Task: estimate the r²SCAN result for an In atom (bonded to 6 O; to 5 O without the defect; 3.86 Å from the defect) at an O vacancy (charge 0; the missing O was bonded to 1 In and 3 Zn; nearest metals Zn at 1.6 Å, In at 1.6 Å, Zn at 2.3 Å, Zn at 3.0 Å and Zn at 3.1 Å) in amorphous InGaZnO4 of low density (4.75 g/cm³) (remark: not checked against measurements; a learned potential made the glass; includes a lasting rearrangement of the glass; with the core hole its sign may differ).
Answer: initial-state ΔBE(In 1s) vs. the In mean in the defect-free film 0.20 eV and defect-induced initial-state shift in the In 1s binding energy of the same atom 0.03 eV